Computed values

PBEsol on r2SCAN geometries run on sodium interstitial in amorphous MoN, largest-void insertion with ionic relaxation, mean of the per-site values (remark: not checked against measurements; a learned potential made the glass; the glass settled further at some sites) finished: dissolution energy relative to bulk Na = 0.15 eV
HSE06-D3(BJ)//r2SCAN+rVV10 run on fluorinated (0001)-oriented alpha-phase Al2O3, fluorine areal density 10.2×10¹⁴ cm⁻², ligand transfer F* + SiHCl(CH3)2 → H* + SiFCl(CH3)2, which hands H to a top Al atom (originally bonded to 2 O and 2 F), A = 1.37 nm² per surface cell (remark: not checked against measurements; the starting site has a lower form) finished: adsorption energy of the reactant in the initial state, negative when bound = -0.55 eV, E_rxn, isolated reactants to isolated products = 0.27 eV, ΔE from separated reactants to adsorbed products, prior to desorption = -0.32 eV, E_des(product) = 0.59 eV
HSE06//r2SCAN+rVV10 run on rearranged bare β-Si3N4(0001) after HF adsorption to a coverage of 1.3 nm⁻², A = 1.50 nm² per surface cell finished: modification-induced vacuum level shift, measured against the potential deep inside the slab = -0.38 eV
DD-PBE0 run on Si self-diffusion along the Σ11 (113)[1-10] symmetric tilt grain boundary in diamond-cubic Si, charge 0 (remark: not checked against measurements; not relaxed in its magnetic state) finished: v_Si migration energy, [1-10] direction = 1.46 eV, v_Si migration energy, [33-2] direction = 1.46 eV
r2SCAN on HSE06 geometries run on wurtzite AlN (P63mc), Pd on Al's site, charge +1, spin 1, about C3v symmetry, nucleus: N with 3 Al at 1.88 to 1.91 Å and 1 Pd at 2.04 Å, 2.04 Å from the atom with the most spin, mean of 3 alike (remark: in a test radical the isotropic part was over 25% off the all-electron value) finished: a_iso(¹⁴N) = 13.3 MHz, nitrogen-14 anisotropic hyperfine parameter (A∥ − a)/2 = 6.40 MHz
DFT-HSE06 run on m-ZrO2, C(O)–Ti(Zr) complex, charge -1, spin 1/2, on the O site with 4 Zr at a mean 2.21 Å, about C1 symmetry, nucleus: O with 3 Zr at 2.10 to 2.23 Å and 1 Ti at 2.42 Å, 2.66 Å from the atom with the most spin (remark: this charge is never the stable one) finished: isotropic ¹⁷O hyperfine constant A_iso = -14.5 MHz, ¹⁷O dipolar hyperfine coupling T (A∥ = a_iso + 2T) = -3.87 MHz, C_Q(¹⁷O) = -1.10 MHz, asymmetry of the EFG tensor = 0.39, Voronoi spin population of the atom = 0.025 electrons, s-orbital spin population in the atom's PAW sphere = 0.002 electrons
RPBE run on C diffusion along the Σ13 (320)[001] symmetric tilt grain boundary in fcc Cu (remark: the same calculation in r2SCAN missed its lab check) finished: solute segregation energy from the preferred site in bulk copper (negative for binding) = -0.50 eV
DFT-r2SCAN run on zinc blende AlN with C on 2.08% of the anion sites and O on 2.08% of the anion sites, Al48CN46O periodic cell, no epitaxial constraint, relaxed lattice (remark: not checked against measurements) finished: lattice parameter a = 4.375 angstrom
DFT-HSE06 run on ferroelectric orthorhombic HfO2, Al(Hf)–N(O) complex, charge state -1, total spin 1/2, O site with CN = 3 (avg. O–Hf 2.10 Å), point group ≈ C1 (remark: the electron may be partly the host's own) finished: total spin population on the Al atoms = 0.00 electrons, total spin population on the Hf atoms = -0.01 electrons, total spin population on the N atoms = 0.87 electrons, total spin population on the O atoms = 0.14 electrons
LAK on r2SCAN geometries run on a-GaZnO (Ga:Zn = 1:2), Ga atom (bonded to 4 O at 1.81 to 1.89 Å) (the lower in coupling of 2 such), no defects, quench #4 (remark: such values missed their lab check; a learned potential made the glass) finished: ⁷¹Ga quadrupolar coupling constant C_Q = -12.1 MHz
CCSD(T)//ωB97X-D3(BJ) run on reaction of Ta(NH2)2Cl3 with NH3 to form Ta(NH2)3Cl2 and HCl in the gas phase (remark: the same calculation in ωB97M-V missed its lab check on activation energies; the saddle lies below the separated products; its basis overbinds saddles with such heavy atoms, so the barrier is probably too low) finished: Δ‡H at 298 K (singlet PES, referenced to separated reactants) = 37.4 kJ/mol
DFT (LDA) run on baddeleyite-type HfO2 (P21/c) containing compensating V_O on 1.56% of the O sublattice and 6.25% La (cation basis) that fills in turn neighboring cation planes whose normal is the polar phase's b axis, Hf30La2O63 periodic cell, no epitaxial constraint, relaxed lattice (remark: not checked against measurements) finished: shortest lattice parameter of the pseudocubic cell = 5.074 angstrom, middle pseudocubic lattice parameter = 5.172 angstrom, maximum pseudocubic lattice parameter = 5.224 angstrom